First-principles data

When a (100) film of TiZr (about 8 Å thick ({11-20} on the underlying hexagonal axes), with Nb for the outermost Ti) is calculated with rSCAN, the work function is 3.53 eV. When the (100) facet of HfSnS4 [P2_1] (6.2 Å film) is calculated with DFT-PBEsol, the ionization potential (IP) is 6.63 eV. When a neutral Mg vacancy (next to 3 In and 9 Mg) in Mg5In [P-62m] (36-atom cell, Mg-rich) is calculated with DFT-PBE, the defect formation energy is 0.50 eV. When the (11-20) facet of MgCdZnTe3 [P3m1] (4.5 Å film) is calculated with DFT-PBE, the surface energy per unit area is 0.19 J m-2. We ran revPBE on the (001) facet of NaCl-type TlI (14.2 Å film) and found that its EA is 2.67 eV. Experiment gives TlI (Cmcm) an electron affinity of 3 eV (p-type). When a neutral Ge vacancy (next to 4 Ge) in SiGe [P-3m1] (under -1.2% of biaxial strain in the (0001) plane, 32-atom cell) is calculated with DFT-PBEsol, the mean radial displacement of the defect's first coordination shell (positive outward) is -0.330 Å and the greatest distance moved by any host atom is 0.434 Å. We ran DFT-PBEsol on a (110) film of GaN (about 11 Å thick, with Al for the outermost Ga) and found that its ionization potential (IP) is 5.50 eV. We ran HSE06@PBE on a sheet of InGaS2 [R3m] (1 layer) and found that its calculated Eg is 2.83 eV.